Task: estimate the LAK on r2SCAN geometries result for a Zn atom (bonded to 4 O; 2.08 Å from the defect) at an O vacancy (charge +2; the missing O was bonded to 4 Zn; nearest metals Zn at 2.1 Å, Zn at 2.6 Å, Zn at 2.7 Å, Zn at 2.8 Å and Zn at 3.4 Å) in amorphous Ga-Zn oxide (Ga:Zn = 1:5) (remark: such values missed their lab check; a learned potential made the glass).
Answer: ⁶⁷Zn quadrupole coupling C_Q (eQV_zz/h) 36.6 MHz